Computed values

tetragonal AlIn₅P₆ (P4̄m2), Ga atom occupying an Al lattice site (GaAl), substituted fraction x = 1/4 by PBE → computed widest gap near the Fermi level 0.952 eV, computed gap between filled and empty levels 0.952 eV
matlockite-type SrFCl (P4/nmm) by HSE06@PBE → computed widest gap near the Fermi level 7.332 eV, computed gap between filled and empty levels 7.332 eV